Computed values

Q: What does HSE06 on r2SCAN geometries give for a Zn atom (bonded to 4 O at 1.93 to 1.99 Å) (the higher in coupling of 2 such) in amorphous ternary oxide containing indium and zinc in a mole ratio of 1 to 5 (non-defective cell, melt-quench realization 4) (remark: such values missed their lab check; a learned potential made the glass)?
A: The ⁶⁷Zn NQCC (C_Q) is 12.4 MHz.